Calculated properties

We ran PBE+D4 on AuGaSSe (Cm) (-0.5% biaxial strain parallel to (001)) (remark: doubtful) and found that its near-Fermi-level density of states (DOS, window half-width ≈ 0.2 eV) is 0.136 states/eV per atom.
We ran GGA-PBEsol on PbSnSeTe (P4/mmm) (-1% biaxial strain parallel to (001)) and found that its average volume per atom is 29.5 Å³/atom.
When Al4PAs3 (P-4m2) is calculated with r²SCAN, the average volume per atom is 22.3 Å³/atom.
When Sb2O5 (Cmmm) is calculated with GGA-PBE, the total DOS at the Fermi energy is 0.077 states/eV per atom.
We ran GGA-PBE on CdZn3O4 (P3m1) and found that its average volume per atom is 13.4 Å³/atom.
When PbGeCO (P3m1) is calculated with r²SCAN+rVV10, the E_form is 0.39 eV atom⁻¹.
When NbMoS2Se2 (P3m1) is calculated with rev-vdW-DF2, the near-Fermi-level density of states (DOS, window half-width ≈ 0.4 eV) is 0.431 states/eV per atom.
We ran GGA-PBE on face-centered cubic Au and found that its lattice constant a is 4.155 Å, its calculated density is 18.24 g/cc, its average nearest-neighbor distance is 2.938 Å, its smallest first-neighbour distance of gold is 2.938 Å and its longest Au–X distance (X = first-shell neighbor) is 2.938 Å. Measurements on Au (Fm-3m) find a = 4.079 Å (fcc, 298 K, X-ray diffraction) and a density of 19.3 g/cm³ (pure).